Q: What does r²SCAN+rVV10 give for the reaction Ge-S + H2 → Ge-H + H-S of one molecule with one Ge-S bond in glassy GeS2 (at one 2.33 Å bond picked for a low transition state, with the attacked Ge bonded to 4 S, and the leaving S to 3 Ge at angles of 76° and 81° to the bond, in the product) (remark: a learned potential made the glass)?
A: The Bader charge on Ge at the site of attack is 1.39 e, the Bader charge of the leaving sulfur is -0.30 e, the Bader charge q of the attacking H from the incoming molecule is -0.28 e and the Bader charge on the transferred H atom is 0.01 e.

Task: estimate the r²SCAN+rVV10 result for the reaction Ge-Ge + CH3OH → Ge-OCH3 + H-Ge of one molecule with one Ge-Ge bond in glassy GeSe (at one 2.55 Å bond picked for a low transition state, with the attacked Ge bonded to 1 Se and 3 Ge, and the leaving Ge to 3 Se and 1 Ge at angles of 110°, 110° and 127° to the bond, at the transition state) (remark: a learned potential made the glass; other bonds change too; the highest of 2 saddles; a higher saddle may lie on the way).
Answer: Bader charge on Ge at the site of attack 0.69 e, Bader charge of the leaving germanium 0.79 e, Bader charge q of the O from the incoming molecule -1.15 e and Bader charge on the transferred H atom 0.12 e

Q: What does r²SCAN+rVV10 give for the reaction Ge-O + HBr → Ge-Br + H-O of one molecule with one Ge-O bond in amorphous GeO2 (at one 1.75 Å bond picked as typical, with the attacked Ge bonded to 4 O, and the leaving O to 2 Ge at an angle of 135° to the bond, before the molecule comes) (remark: a learned potential made the glass)?
A: The Bader charge on Ge at the site of attack is 2.53 e and the Bader charge of the leaving oxygen is -1.27 e.

Task: estimate the r²SCAN+rVV10 result for the reaction Ge-Se + HF → Ge-F + H-Se of one molecule with one Ge-Se bond in amorphous GeSe2 (at one 2.38 Å bond picked as typical, with the attacked Ge bonded to 4 Se, and the leaving Se to 2 Ge at an angle of 80° to the bond, with the molecule beside it, before it reacts) (remark: a learned potential made the glass).
Answer: Bader charge on Ge at the site of attack 0.99 e, Bader charge of the leaving selenium -0.53 e, Bader charge q of the F from the incoming molecule -0.80 e and Bader charge on the transferred H atom 0.70 e